Calculated properties

With DFT (PBEsol), we obtain for NbZrBa2O6 (Fm-3m, No. 225) (remark: without LO-TO splitting) a maximum zone-center phonon frequency (no LO-TO splitting) of 751 1/cm.
With rSCAN, we obtain for Sc2CsRbSe4 (P-6m2, No. 187) an electron band mass of 0.64 m_0.